| compound | symmetry | system | method | remark | ⁹¹Zr isotropic hyperfine coupling constant [MHz] |
|---|---|---|---|---|---|
| monoclinic zirconium dioxide | No. 14 | Tc dopant on a Zr site (Tc_Zr), charge 0, spin 3/2, about C1 symmetry, nucleus: Zr with 7 O at 2.06 to 2.29 Å, 3.36 Å from the atom with the most spin | DD-PBE0 on HSE06 geometries | hardly checked against measurements for such a metal; the isotropic part is numerically unsure by about 3 MHz; the isotropic part lacks core polarization | -4.75 |